Calculated properties

| Compound | Space group | Case | Functional | Result |
|---|---|---|---|---|
| Ba<sub>3</sub>MnIr<sub>3</sub>O<sub>14</sub> | Cm | - | DFT-r2SCAN | D<sub>calc</sub> 7.46 g/cm³; ΔE vs. competing phases 289 meV/atom; cohesive energy 4.79 eV per atom; electronic DOS g(E<sub>F</sub>) 0.28 per eV per atom |
| Sc2WCoOs4B2 | P4/mbm | - | DFT-PBEsol | D<sub>calc</sub> 14.30 g/cm³; ΔE vs. competing phases -12 meV/atom; electronic DOS g(E<sub>F</sub>) 0.48 per eV per atom |
| Pt<sub>2</sub>InGe | Pmmn | - | r2SCAN+rVV10 | D<sub>calc</sub> 13.10 g/cm³; cohesive energy 5.30 eV per atom; electronic DOS g(E<sub>F</sub>) 0.331 per eV per atom |
| Fe<sub>6</sub>In<sub>7</sub>GaO<sub>21</sub> | P2<sub>1</sub>/m | - | r2SCAN+U | D<sub>calc</sub> 6.22 g/cm³; ΔE vs. competing phases 10 meV/atom |
| KBiSe<sub>2</sub> | P6<sub>3</sub>/mmc | - | r2SCAN+rVV10 | D<sub>calc</sub> 5.61 g/cm³; cohesive energy 3.14 eV per atom |
| CaCuSnS<sub>2</sub> | Pm | spin-unpolarized | DFT-r2SCAN | D<sub>calc</sub> 4.41 g/cm³; cohesive energy 4.14 eV per atom; electronic DOS g(E<sub>F</sub>) 0.065 per eV per atom |
| Al<sub>2</sub>Te<sub>2</sub>S | Cc | - | r2SCAN+rVV10 | D<sub>calc</sub> 3.93 g/cm³; ΔE vs. competing phases 38 meV/atom; cohesive energy 3.85 eV per atom |
| BBi | P-1 | - | r2SCAN+rVV10 | D<sub>calc</sub> 8.35 g/cm³; ΔE vs. competing phases 56 meV/atom; cohesive energy 4.37 eV per atom; electronic DOS g(E<sub>F</sub>) 0.15 per eV per atom |
| HfZnSi<sub>2</sub> | P2/m | - | DFT-r2SCAN | D<sub>calc</sub> 7.94 g/cm³; ΔE vs. competing phases 29 meV/atom; cohesive energy 4.69 eV per atom; electronic DOS g(E<sub>F</sub>) 0.21 per eV per atom |
| ScRe<sub>2</sub>Os<sub>2</sub>B<sub>3</sub>C<sub>2</sub> | P6<sub>3</sub>/mmc | - | DFT-r2SCAN | D<sub>calc</sub> 13.49 g/cm³; ΔE vs. competing phases 80 meV/atom; cohesive energy 7.18 eV per atom; electronic DOS g(E<sub>F</sub>) 0.22 per eV per atom |
| Au4S | P21/c | - | r2SCAN+rVV10 | D<sub>calc</sub> 14.80 g/cm³; ΔE vs. competing phases 41 meV/atom; cohesive energy 3.66 eV per atom; electronic DOS g(E<sub>F</sub>) 0.26 per eV per atom |
| Y<sub>2</sub>TiSnO<sub>6</sub> | P2<sub>1</sub>/m | - | r2SCAN+rVV10 | D<sub>calc</sub> 5.19 g/cm³; ΔE vs. competing phases 37 meV/atom |
| TiMo2N4 | Cm | - | DFT-r2SCAN | D<sub>calc</sub> 6.67 g/cm³; ΔE vs. competing phases 57 meV/atom; cohesive energy 5.99 eV per atom; electronic DOS g(E<sub>F</sub>) 0.05 per eV per atom |
| GeIrO<sub>3</sub> | P-3m1 | - | DFT-r2SCAN | D<sub>calc</sub> 8.67 g/cm³; ΔE vs. competing phases 326 meV/atom; cohesive energy 4.95 eV per atom; electronic DOS g(E<sub>F</sub>) 0.14 per eV per atom |
| Cs<sub>3</sub>CoFe<sub>3</sub>O<sub>8</sub> | P1 | - | r2SCAN+U | D<sub>calc</sub> 4.35 g/cm³; ΔE vs. competing phases 20 meV/atom |
| InReO<sub>4</sub> | I4<sub>1</sub>md | - | DFT-r2SCAN | D<sub>calc</sub> 8.48 g/cm³; ΔE vs. competing phases 105 meV/atom; cohesive energy 5.22 eV per atom |
| LaBiSbO<sub>6</sub> | P2/c | - | r2SCAN+rVV10 | D<sub>calc</sub> 6.92 g/cm³; ΔE vs. competing phases 84 meV/atom; cohesive energy 5.03 eV per atom |
| ScFeGe | Pnnm | - | DFT-r2SCAN | D<sub>calc</sub> 5.84 g/cm³; ΔE vs. competing phases 146 meV/atom; cohesive energy 4.64 eV per atom; electronic DOS g(E<sub>F</sub>) 0.62 per eV per atom |
| MgSi<sub>2</sub>Se<sub>5</sub> | I-42d | - | r2SCAN+rVV10 | D<sub>calc</sub> 3.81 g/cm³; ΔE vs. competing phases 38 meV/atom; cohesive energy 3.84 eV per atom |
| Fe<sub>7</sub>Al | Pm-3 | - | DFT-r2SCAN | D<sub>calc</sub> 7.15 g/cm³; ΔE vs. competing phases 101 meV/atom; cohesive energy 4.53 eV per atom; electronic DOS g(E<sub>F</sub>) 0.68 per eV per atom |
| Cr3Ni3Pd | Cmcm | - | DFT-r2SCAN | D<sub>calc</sub> 8.46 g/cm³; ΔE vs. competing phases 34 meV/atom; cohesive energy 4.08 eV per atom; electronic DOS g(E<sub>F</sub>) 0.78 per eV per atom |
| TcMn<sub>2</sub>C | Pnma | - | DFT-PBEsol | D<sub>calc</sub> 9.30 g/cm³; ΔE vs. competing phases 61 meV/atom; electronic DOS g(E<sub>F</sub>) 0.94 per eV per atom |
| MoAgAsS | P-3m1 | - | r2SCAN+rVV10 | D<sub>calc</sub> 6.94 g/cm³; cohesive energy 4.22 eV per atom |
| YNi<sub>2</sub>Al<sub>3</sub> | P6/mmm | - | DFT-r2SCAN | D<sub>calc</sub> 5.07 g/cm³; ΔE vs. competing phases -7 meV/atom; cohesive energy 4.72 eV per atom; electronic DOS g(E<sub>F</sub>) 0.36 per eV per atom |
| Ni<sub>3</sub>MoO<sub>6</sub> | R3 | - | DFT-r2SCAN | D<sub>calc</sub> 6.08 g/cm³; ΔE vs. competing phases 52 meV/atom; cohesive energy 5.18 eV per atom |
| Sr<sub>3</sub>V<sub>2</sub>MoGe<sub>3</sub> | Pmma | - | DFT-r2SCAN | D<sub>calc</sub> 5.30 g/cm³; ΔE vs. competing phases 83 meV/atom; cohesive energy 4.01 eV per atom; electronic DOS g(E<sub>F</sub>) 0.49 per eV per atom |
| Mg<sub>2</sub>Sc<sub>2</sub>Te<sub>5</sub> | Cm | - | r2SCAN+rVV10 | D<sub>calc</sub> 4.83 g/cm³; cohesive energy 3.96 eV per atom |
| Al<sub>4</sub>TaNb<sub>3</sub>O<sub>16</sub> | P2 | - | DFT-r2SCAN | D<sub>calc</sub> 5.90 g/cm³; ΔE vs. competing phases 75 meV/atom; cohesive energy 6.67 eV per atom |
| FeNiAl<sub>2</sub> | P4/mmm | - | DFT-r2SCAN | D<sub>calc</sub> 5.88 g/cm³; ΔE vs. competing phases 14 meV/atom; cohesive energy 4.60 eV per atom; electronic DOS g(E<sub>F</sub>) 0.35 per eV per atom |
| Mn4IrGa | Amm2 | - | DFT-r2SCAN | D<sub>calc</sub> 9.50 g/cm³; ΔE vs. competing phases 5 meV/atom; cohesive energy 4.13 eV per atom; electronic DOS g(E<sub>F</sub>) 0.55 per eV per atom |
| LaCu<sub>3</sub>O<sub>6</sub> | C2/m | - | DFT-r2SCAN | D<sub>calc</sub> 5.60 g/cm³; cohesive energy 4.61 eV per atom |
| PbMnZrO5 | P3 | - | r2SCAN+U+rVV10 | D<sub>calc</sub> 7.09 g/cm³; ΔE vs. competing phases 57 meV/atom |